First-principles data

At the r2SCAN level, Au13Al2 in P-1, No. 2 shows a Drude plasma frequency of 6.29 eV, an rms Fermi velocity ⟨v_F²⟩^(1/2) of 9.60 ×10⁵ m/s, a λ × ρ_0 of 12.6 ×10⁻¹⁶ Ω m², a minimum plasma energy ħω_p of 6.03 eV, a maximum plasma energy ħω_p of 6.59 eV and a ρλ product along the best axis of 11.9 ×10⁻¹⁶ Ω m².
According to r2SCAN, Ti5Co4Ir in P4/mmm, No. 123 has a Drude plasma frequency of 3.23 eV, an rms Fermi velocity ⟨v_F²⟩^(1/2) of 3.23 ×10⁵ m/s, a λ × ρ_0 of 16.0 ×10⁻¹⁶ Ω m², a minimum plasma energy ħω_p of 1.70 eV, a maximum plasma energy ħω_p of 3.77 eV and a ρλ product along the best axis of 11.9 ×10⁻¹⁶ Ω m².
According to r2SCAN, BaAu6Al in R-3m, No. 166 has a Drude plasma frequency of 4.37 eV, an rms Fermi velocity ⟨v_F²⟩^(1/2) of 8.67 ×10⁵ m/s, a λ × ρ_0 of 23.7 ×10⁻¹⁶ Ω m², a minimum plasma energy ħω_p of 2.27 eV, a maximum plasma energy ħω_p of 5.10 eV and a ρλ product along the best axis of 17.5 ×10⁻¹⁶ Ω m².
According to r2SCAN, La2MgPt4Sn3 in P-4m2, No. 115 has a Drude plasma frequency of 3.65 eV, an rms Fermi velocity ⟨v_F²⟩^(1/2) of 4.82 ×10⁵ m/s, a λ × ρ_0 of 19.2 ×10⁻¹⁶ Ω m², a minimum plasma energy ħω_p of 2.33 eV, a maximum plasma energy ħω_p of 4.16 eV and a ρλ product along the best axis of 15.0 ×10⁻¹⁶ Ω m².
According to r2SCAN, Ca2Ru3RhSi4 in P-4m2, No. 115 has a Drude plasma frequency of 3.13 eV, an rms Fermi velocity ⟨v_F²⟩^(1/2) of 3.73 ×10⁵ m/s, a λ × ρ_0 of 20.2 ×10⁻¹⁶ Ω m², a minimum plasma energy ħω_p of 2.98 eV, a maximum plasma energy ħω_p of 3.20 eV and a ρλ product along the best axis of 18.7 ×10⁻¹⁶ Ω m².
At the r2SCAN level, Tc2Ru5Ir in Amm2, No. 38 shows a Drude plasma frequency of 6.29 eV, an rms Fermi velocity ⟨v_F²⟩^(1/2) of 5.42 ×10⁵ m/s, a λ × ρ_0 of 7.59 ×10⁻¹⁶ Ω m², a minimum plasma energy ħω_p of 5.82 eV, a maximum plasma energy ħω_p of 6.52 eV and a ρλ product along the best axis of 6.86 ×10⁻¹⁶ Ω m².
At the r2SCAN+rVV10 level, Ba2YPd3Sb4 in P-4m2, No. 115 shows a Drude plasma frequency of 2.64 eV, an rms Fermi velocity ⟨v_F²⟩^(1/2) of 4.40 ×10⁵ m/s, a λ × ρ_0 of 38.5 ×10⁻¹⁶ Ω m², a minimum plasma energy ħω_p of 1.16 eV, a maximum plasma energy ħω_p of 3.12 eV and a ρλ product along the best axis of 28.8 ×10⁻¹⁶ Ω m².
At the r2SCAN level, ZrAgZn17 in R3m, No. 160 shows a Drude plasma frequency of 3.49 eV, an rms Fermi velocity ⟨v_F²⟩^(1/2) of 5.59 ×10⁵ m/s, a λ × ρ_0 of 24.8 ×10⁻¹⁶ Ω m², a minimum plasma energy ħω_p of 3.20 eV, a maximum plasma energy ħω_p of 4.01 eV and a ρλ product along the best axis of 19.3 ×10⁻¹⁶ Ω m².